Within DFT (r2SCAN), MgIr$_{2}$Sn$_{2}$ [P$\bar{3}$m1] is found to have a lattice constant a of 4.470 Å, a c of 5.433 Å, a crystal density of 11.41 g/cc and a mean nearest-neighbor separation of 2.688 Å. Within DFT (r2SCAN), BaPdCuSi [R3m] is found to have a lattice constant a of 4.258 Å, a c of 16.93 Å, a crystal density of 6.286 g/cc and a mean nearest-neighbor separation of 2.663 Å. Ba$_{3}$P$_{2}$O$_{2}$Se$_{6}$ [P$\bar{3}$m1] (+0.75% isotropic strain within the (0001) plane) was studied in DFT (r2SCAN), where its lattice constant a equals 7.330 Å, its c equals 7.954 Å, its crystal density equals 4.395 g/cc, its mean nearest-neighbor separation equals 2.138 Å, its d$_{min}$(O–first shell) equals 1.514 Å and its distance from oxygen to the furthest atom in its first coordination sphere equals 1.514 Å. Ta$_{2}$W$_{2}$Ru [Fmmm] was studied in DFT (r2SCAN), where its lattice constant a equals 4.504 Å, its b-axis lattice constant equals 4.505 Å, its c equals 15.99 Å, its crystal density equals 17.01 g/cc, its mean nearest-neighbor separation equals 2.742 Å and its avg. distance from Ru to its 8 NNs equals 2.752 Å. Within r2SCAN+D3(BJ), Rh3P3I5Cl [P31m] is found to have a lattice constant a of 6.389 Å, a c of 8.432 Å, a crystal density of 5.970 g/cc, a mean nearest-neighbor separation of 2.450 Å and an avg. distance from Rh to its 6 NNs of 2.532 Å. Within DFT-PBEsol, BaCuSn [P6$_{3}$/mmc] is found to have a lattice constant a of 4.469 Å, a c of 10.03 Å, a crystal density of 6.116 g/cc and a mean nearest-neighbor separation of 2.920 Å. Ca2AuO2Br [R-3m] (-1.5% biaxial strain in the (0001) plane) was studied in DFT (r2SCAN), where its lattice constant a equals 3.740 Å, its c equals 28.87 Å, its crystal density equals 5.541 g/cc, its mean nearest-neighbor separation equals 2.269 Å, its d$_{min}$(O–first shell) equals 2.015 Å and its distance from oxygen to the furthest atom in its first coordination sphere equals 2.235 Å. Within DFT (r2SCAN), Y3PdAg2 [P4/mmm] is found to have a lattice constant a of 3.566 Å, a c of 10.85 Å, a crystal density of 7.089 g/cc, a mean nearest-neighbor separation of 3.083 Å and an avg. distance from Pd to its 8 NNs of 3.045 Å. Within DFT-PBEsol, CdZn2SSe2 [Cm] is found to have a lattice constant a of 13.35 Å, a b-axis lattice constant of 3.993 Å, a c of 5.707 Å, a crystal density of 5.222 g/cc, a mean nearest-neighbor separation of 2.399 Å and an avg. distance from S to its 4 NNs of 2.389 Å. Within hybrid DFT (HSE06), Ba$_{2}$SrCaS$_{4}$ [P2/m] (uniaxial strain ε = +2.25% along [100]) is found to have a lattice constant a of 7.681 Å, a b-axis lattice constant of 4.317 Å, a c of 7.503 Å, a crystal density of 3.761 g/cc, a mean nearest-neighbor separation of 3.031 Å and a d$_{min}$(S–first shell) of 2.968 Å. Within DFT-PBEsol, monoclinic S1 Se1 Sn2 Te2 [C2] is found to have a lattice constant a of 12.84 Å, a b-axis lattice constant of 6.249 Å, a crystal density of 5.362 g/cc, a mean nearest-neighbor separation of 2.599 Å and an interaxial angle β in the conventional cell of 109.5 °. Within DFT (r2SCAN), Ga$_{2}$AlP$_{3}$ [I$\bar{4}$m2] (+2% isotropic strain within the (001) plane) is found to have a lattice constant a of 3.939 Å, a c of 16.05 Å, a crystal density of 3.459 g/cc, a mean nearest-neighbor separation of 2.379 Å, a d$_{min}$(Al–first shell) of 2.378 Å and a distance from aluminum to the furthest atom in its first coordination sphere of 2.378 Å. Within DFT (r2SCAN), TiNH [F$\bar{4}$3m] is found to have a lattice constant a of 4.656 Å, a crystal density of 4.138 g/cc and a mean nearest-neighbor separation of 2.016 Å. CoNiCu [I4mm] was studied in DFT (r2SCAN), where its lattice constant a equals 2.470 Å, its c equals 10.72 Å, its crystal density equals 9.197 g/cc and its mean nearest-neighbor separation equals 2.448 Å. HgGaBr$_{4}$ [P$\bar{1}$] (at p = 3 GPa) was studied in r2SCAN+D3(BJ), where its lattice constant a equals 6.416 Å, its b-axis lattice constant equals 6.383 Å, its c equals 9.420 Å, its crystal density equals 6.024 g/cc, its mean nearest-neighbor separation equals 2.359 Å and its d$_{min}$(Hg–first shell) equals 2.554 Å. Within r2SCAN+D3(BJ), 3R-NbS$_{2}$ is found to have a lattice constant a of 3.333 Å, a c of 18.19 Å, a crystal density of 4.471 g/cc, a mean nearest-neighbor separation of 2.472 Å and an avg. distance from Nb to its 6 NNs of 2.472 Å. Measurements on NbS2 (R3m) find a = 3.3, c = 17.92 Å (3R) and a density of 4.4 g/cm³ (rhombohedral, 298 K).